DFT results

MACE-MPA-0+D3(BJ) (machine-learned potential) run on cubic SnTiSr2O6 [Fm-3m] finished: incompressibility = 162 GPa
DFT (r2SCAN) run on tetragonal GaRu2Sc3 [P4/mmm] finished: incompressibility = 124 GPa
PET-MAD-S 1.6 (machine-learned potential) run on monoclinic Nb16TiTa [C2/m] finished: incompressibility = 110 GPa
EAM (force field) run on monoclinic PdNi5Co8Fe2 [Cm] finished: incompressibility = 167 GPa
DFT (PBEsol) run on orthorhombic MoW2Ta3 [Cmmm] finished: incompressibility = 258 GPa
PET-OMat-S+D3(BJ) (machine-learned potential) run on orthorhombic ordered W0.5Mo0.5SSe [Pmc2_1] finished: incompressibility = 56 GPa
DFT (PBEsol) run on trigonal NbHg2F6 [P-31m] finished: incompressibility = 30 GPa
r2SCAN+D3(BJ) run on cubic ordered K0.25Na0.75H [Pm-3m] finished: incompressibility = 22 GPa